formula, symmetry, case, functional, formation enthalpy [eV]
ZrSnS3Se, Cm, "neutral Se-on-S antisite (site 1 of 3), 36-atom cell, from the pure elements", r2SCAN+D3(BJ), 0.30
TaHf₄Se₁₀, #12, "neutral point defect Hᵢ, 30 atoms per supercell, pure elements as reference", rVV10, 0.66
InWTi₂, #123, "neutral point defect V_Ti, 32 atoms per supercell, pure elements as reference", PET-OMat-S (machine-learned potential), 3.06
SnSr₂O₄, #55, "neutral point defect V_Sn, 28 atoms per supercell, pure elements as reference", PET-OMat-S (machine-learned potential), 9.92